Calculated properties

| formula | space group | method | result |
|---|---|---|---|
| tetragonal La6PtAg | I4/mmm | r2SCAN meta-GGA | Fermi-level DOS projected onto La 5d orbitals (per eV per La atom) 1.00; Fermi-level DOS projected onto La 4f orbitals (per eV per La atom) 0.12; Fermi-level DOS projected onto Pt 5d orbitals (per eV per Pt atom) 0.26; Fermi-level DOS projected onto Ag 4d orbitals (per eV per Ag atom) 0.067 |
| monoclinic Sr3NbO6 | P21/c | r2SCAN meta-GGA | ρλ figure of merit along the worst transport axis 223 ×10⁻¹⁶ Ω m²; transport spin polarization Pt -100 % |
| CaMgCu2 | Pnma | r2SCAN meta-GGA | size of the Mg NMR quadrupolar coupling CQ 3.94 MHz; highest NQR transition frequency for Mg 1.14 MHz |
| monoclinic GaCrTe3 | P21/m | r2SCAN+rVV10 | enthalpy of formation -0.36 eV per atom |
| monoclinic K2In2SnSe6 | C2/m | r2SCAN+rVV10 | volume 28.7 A^3/atom |
| triclinic C4H18Cl6Hg3N2O2S2 | P-1 | r2SCAN+rVV10 | average Bader charge of Cl -0.63 e |
| Pb4Zr3TiO12 | Pm | r2SCAN meta-GGA | enthalpy of formation -2.66 eV per atom |
| monoclinic KLu5S8 | C2/m | r2SCAN+rVV10 | energy above the ground-state hull 27 meV/atom; cohesive energy Ec 5.72 eV per atom; crystal density 5.63 g/cm³ |
| orthorhombic Sr2PtIn | Amm2 | r2SCAN meta-GGA | reflectivity (450 nm) 43 %; reflectivity (550 nm) 45 %; reflectivity (633 nm) 48 %; reflectivity (650 nm) 50 % |
| orthorhombic ZrBe | Cmcm | r2SCAN meta-GGA | mean Zr Bader volume 17.8 Å³; mean Be Bader volume 12.2 Å³ |
| YMg14Sb | Amm2 | r2SCAN meta-GGA | average Bader charge of Sb -2.51 e |
| monoclinic VFe4Ir | C2/m | r2SCAN meta-GGA | magnetic moment per atom 1.59 μ_B/atom |
| Pb2MnSnCl8 | P2/m | r2SCAN+U+rVV10 | electron density-of-states effective mass 2.3 m₀; effective DOS Nc (T = 300 K) 9e+19 cm^-3; splitting between the lowest CB and the next like-spin CB 0.04 eV; mh* 1.7 m₀; DOS effective mass m*_DOS (holes) 2.5 m₀; effective DOS Nv (T = 300 K) 9.7e+19 cm^-3 |
| K8OI3Cl3 | R-3m | r2SCAN+rVV10 | size of the I NMR quadrupolar coupling CQ 109 MHz; highest NQR transition frequency for I 29.1 MHz; Cl-site Vzz 0.74 ×10²¹ V/m²; η of the EFG at Cl 0.99; size of the Cl NMR quadrupolar coupling CQ 1.47 MHz; highest NQR transition frequency for Cl 0.845 MHz |
| orthorhombic MgMnP | Pnma | r2SCAN meta-GGA | magnetic moment per atom 0.00 μ_B/atom |
| cubic FeIn2S4 | Fd-3m | r2SCAN meta-GGA | minimum Fe–S interatomic distance 2.37 Å; minimum In–S interatomic distance 2.62 Å |
| LaY2Ga6 | P6/mmm | r2SCAN meta-GGA | Ga-site Vzz -1.44 ×10²¹ V/m²; η of the EFG at Ga 0.11; size of the Ga NMR quadrupolar coupling CQ 5.97 MHz; highest NQR transition frequency for Ga 2.99 MHz |
| tetragonal Sr3CaCl4F4 | P4mm | r2SCAN meta-GGA | enthalpy of formation -3.58 eV per atom |
| rhombohedral Ba2CaZn3F12 | R-3m | r2SCAN + SOC | valence-band spin splitting Δv 0.00 meV; valence-band spin-splitting strength αv 0.00 eV Å; conduction-band spin splitting 0.00 meV; linear spin-splitting coefficient of the conduction band 0.00 eV Å |
| orthorhombic Nb3SiB | Cmcm | r2SCAN meta-GGA | interband contribution to ε2 at 3 eV 17; interband contribution to ε2 at 5 eV 11 |
| ScNi6Ge6 | Immm | r2SCAN meta-GGA | Sc 3d electron count per atom (filled states) 2.1; EF-referenced center of mass of the occupied Sc 3d partial DOS -2.71 eV; Ni 3d electron count per atom (filled states) 8.9; EF-referenced center of mass of the occupied Ni 3d partial DOS -2.32 eV; Ge 4s electron count per atom (filled states) 1.5; EF-referenced center of mass of the occupied Ge 4s partial DOS -9.40 eV |
| rhombohedral Ir2CuSn4 | R-3m | r2SCAN meta-GGA | mean Ir Bader volume 23.3 Å³; mean Cu Bader volume 14.7 Å³; mean Sn Bader volume 20.2 Å³ |
| orthorhombic TlEuCl3 | Cmcm | r2SCAN+rVV10 | minimum Eu–Cl interatomic distance 2.82 Å; minimum Tl–Cl interatomic distance 3.14 Å |
| tetragonal CoFeCrO4 | P41 | HSE06 hybrid DFT | computed Eg 2.95 eV |
| monoclinic C16H12Cl2F2N2 | P21/c | r2SCAN+rVV10 | average Bader charge of C 0.22 e; average Bader charge of H 0.06 e; average Bader charge of N -1.24 e; average Bader charge of Cl -0.22 e; average Bader charge of F -0.69 e |
| monoclinic TlCoNbSe3 | P21/m | r2SCAN shifted to the HSE06 gap | n (E ∥ b, λ = 589 nm) 3.49; RI (589 nm, ⊥ bc plane) 3.68; nc(589 nm) 4.35 |
| tetragonal Ba2Al7Sn | P-4m2 | r2SCAN meta-GGA | reflectivity (450 nm) 65 %; reflectivity (550 nm) 62 %; reflectivity (633 nm) 60 %; reflectivity (650 nm) 60 % |
| orthorhombic Tm3Ir | Pnma | r2SCAN meta-GGA | CIELAB lightness L* 75; a* (CIELAB colour) 1; colour coordinate b* 6; CIELAB chroma C* 6 |
| Mg2CdTeSe2 | Cmc21 | r2SCAN+rVV10 | Se 4p electron count per atom (filled states) 5.4; normalized first moment of the occupied Se 4p projected density of states about the VBM -1.88 eV |
| RbGeB3O7 | Pna21 | HSE06 hybrid DFT | computed Eg 6.70 eV |
| Gd7YO12 | I212121 | r2SCAN meta-GGA | Js 0.26 T |
| triclinic PtH2Br4 | P-1 | r2SCAN+rVV10 | me* 0.78 m₀ |